{"formula": "ordered AlAs0.2Sb0.8", "sg": "R3m, #160", "case": "-1.6% biaxial strain parallel to (0001)", "xc": "HSE06", "computed energy gap [eV]": 1.15}